Computed values

1. ScFeNiP2 (I-4m2, No. 119): r2SCAN real part of the dielectric function at 633 nm 2.4, imaginary permittivity ε″ at 633 nm 16
2. Y2Ru3RhSi4 (P-4m2, No. 115): r2SCAN real part of the dielectric function at 633 nm 4.4, imaginary permittivity ε″ at 633 nm 16
3. Mg2AlSi (P21/m, No. 11): r2SCAN real part of the dielectric function at 633 nm 3.9, imaginary permittivity ε″ at 633 nm 40
4. AgZn4Ga5 (C2/m, No. 12): r2SCAN real part of the dielectric function at 633 nm -36, imaginary permittivity ε″ at 633 nm 24
5. TlBa2CuO5 (P4/mmm): r2SCAN real part of the dielectric function at 633 nm 2.3, imaginary permittivity ε″ at 633 nm 2.7
6. ZrPtGa5 (P4/mmm, No. 123): r2SCAN real part of the dielectric function at 633 nm -2.8, imaginary permittivity ε″ at 633 nm 21
7. CaAu2Al (R-3m, No. 166): r2SCAN real part of the dielectric function at 633 nm -9.4, imaginary permittivity ε″ at 633 nm 6.9
8. Ta4Nb3W (Pmna, No. 53): r2SCAN real part of the dielectric function at 633 nm -0.90, imaginary permittivity ε″ at 633 nm 14
9. ordered Hf0.5Zr0.5Pd3 (P63/mmc, No. 194): r2SCAN real part of the dielectric function at 633 nm 28, imaginary permittivity ε″ at 633 nm 27
10. LaRuAl4 (Pmma, No. 51): r2SCAN real part of the dielectric function at 633 nm 3.6, imaginary permittivity ε″ at 633 nm 22
11. Ca2AgGa4Al3 (P-4m2, No. 115): r2SCAN real part of the dielectric function at 633 nm 0.00, imaginary permittivity ε″ at 633 nm 21
12. La4Mg3Rh2 (P2/m, No. 10): r2SCAN real part of the dielectric function at 633 nm -4.7, imaginary permittivity ε″ at 633 nm 18
13. ScZn2 (P63/mmc, No. 194): r2SCAN real part of the dielectric function at 633 nm -5.8, imaginary permittivity ε″ at 633 nm 14
14. Y4NiAg3 (P4/mmm): r2SCAN real part of the dielectric function at 633 nm -3.3, imaginary permittivity ε″ at 633 nm 7.5
15. ZrTi2Ta (P4/mmm): r2SCAN real part of the dielectric function at 633 nm -2.4, imaginary permittivity ε″ at 633 nm 14
16. Au4AlSn (C2/m, No. 12): r2SCAN real part of the dielectric function at 633 nm -16, imaginary permittivity ε″ at 633 nm 20